{"compound": "reaction 5 Ni(Me-amd)2(g) + 7/2 Al(CH3)3(g) → Ni5Al3(s) + 1/2 Al(Me-amd)(CH3)2(g) + 19/2 CH3CHNCH3(g) + 19/2 HCN(g) + 19/2 CH4(g)", "system": "Me-amd: N,N'-dimethylacetamidinate", "method": "ωB97M(2) with measured sublimation enthalpies and rev-vdW-DF2's formation energy of the solid", "remark": "the same calculation in ωB97M-V missed its lab check", "Δ_rH(298 K) [eV]": 1.79}
{"compound": "OC(O)CHCO* → CHC(O)O* + CO* on Rh(100)", "method": "optB88-vdW//rev-vdW-DF2", "remark": "the same calculation in rev-vdW-DF2 missed its lab check", "transition-state energy relative to the adsorbed reactant [eV]": 0.83}
{"compound": "O vacancy near the interface between monoclinic HfO2(001) and amorphous SiO2, HfO2 on top", "system": "d_int = 0.6 Å (in a-SiO2, from interface #1)", "method": "HISS", "remark": "one site in one model; shallow levels aren't counted", "stable charge q for E_F at the VBM of monoclinic HfO2 [e]": 2, "stable q for E_F = CBM of monoclinic HfO2 [e]": -1}
{"compound": "glassy MgSiO3", "system": "reaction Mg-O + NH3 → Mg-NH2 + H-O of one molecule with one Mg-O bond, at one typical 2.19 Å bond of the attacked MgO6 unit, leaving-group O attached to 1 Si and 3 Mg, its other bonds at 90°, 90° and 99° to this one", "method": "rev-vdW-DF2 on r²SCAN+rVV10 geometries", "remark": "barely checked against measurements; a learned potential made the glass; other bonds change too; probably about 0.2 eV too low, to judge by coupled cluster on molecules; the search is unsure in glasses with a metal; leaves out any barrier to the bond's final parting; a higher saddle may lie on the way", "barrier height ΔE‡ relative to the infinitely separated molecule and glass [eV]": 2.01}
{"compound": "a-HfO2 on monolayer WSe2", "system": "O atom (bonded to 1 H at 0.97 Å and 2 Hf at 2.11 to 2.16 Å; bonded to the added H; 0.8 Å into the amorphous HfO2 from the interface) at a Se vacancy with added 2 H (charge +2; 1.3 Å into the monolayer WSe2 from the interface) in a stack", "method": "PBEsol ΔSCF on HSE06+D3(BJ) geometries", "remark": "atoms' shifts narrowly missed their lab check; one small model of the interface", "O 1s binding energy shift relative to the average inside the defect-free amorphous HfO2 [eV]": 1.61, "oxygen 1s chemical shift excluding final-state screening, referred to the average photoemission line inside the amorphous HfO2 film without the defect [eV]": 1.17, "O 1s binding energy shift arising from final-state effects, relative to the average line inside the amorphous HfO2 in the absence of the defect [eV]": 0.44}
{"compound": "Si", "space_group": "Fd-3m, No. 227", "system": "Ca_i at the Lomer dislocation, Burgers vector 1/2⟨110⟩, line along ⟨110⟩, glide plane (001), core structure: 5/7 ring, one defect per 15.4 Å of line", "method": "dielectric-dependent r²SCAN hybrid on r²SCAN geometries", "remark": "the same calculation in r2SCAN missed its lab check; the crystal between the cell's cores is strongly sheared", "dislocation binding energy of the defect with charge +2, positive if attractive [eV]": 2.53}
{"compound": "amorphous In-Ga-Zn-O (In:Ga:Zn = 1:2:1)", "system": "O atom (bonded to 2 In and 2 Ga; 3.48 Å from the defect) at interstitial H (charge -1; as a hydroxyl; nearest metals Ga at 2.5 Å, Ga at 2.5 Å, Ga at 2.8 Å, In at 2.8 Å and In at 3.0 Å)", "method": "LAK on r²SCAN geometries", "remark": "such values missed their lab check; a learned potential made the glass; it may ionize in a larger cell; metals trap two of the electrons, and in HSE06 such forms are almost never as stable as charge +1; includes a lasting rearrangement of the glass", "¹⁷O quadrupolar coupling constant C_Q [MHz]": 1.04}
{"compound": "amorphous indium-zinc oxide (2:1 In:Zn)", "system": "O atom (bonded to 3 In and 1 Zn at 2.12 to 2.27 Å), quenched, defect-free, sample ID 7", "method": "DFT-r2SCAN", "remark": "such values missed their lab check; a learned potential made the glass", "¹⁷O quadrupolar coupling constant C_Q [MHz]": -2.74, "electric field gradient asymmetry parameter": 0.59}